## NaCaMnBr5 (space group C2/c)
r2SCAN+U+rVV10 shifted to the HSE06 gap results
refractive index in the long-wavelength limit: 1.75
optical dielectric constant: 3.05
RI at 589 nm: 1.78
birefringence in the long-wavelength limit: 0.010
birefringence at a wavelength of 589 nm: 0.010
Abbe no.: 31

## orthorhombic La₂CuSe (space group Cmcm)
r2SCAN+rVV10 results
calculated E_g: 0.00 eV

## Y2RhPd (space group P4/mmm)
DFT (r2SCAN) results
n(Y 4d) per atom summed over filled states: 2.0
E_F-referenced center of mass of the occupied Y 4d partial DOS: -2.52 eV
n(Rh 4d) per atom summed over filled states: 8.4
E_F-referenced center of mass of the occupied Rh 4d partial DOS: -2.36 eV
n(Pd 4d) per atom summed over filled states: 9.3
E_F-referenced center of mass of the occupied Pd 4d partial DOS: -3.58 eV

## monoclinic Cu₅O(PO₄)₃ (space group P2₁/m)
hybrid DFT (HSE06) results
calculated E_g: 0.00 eV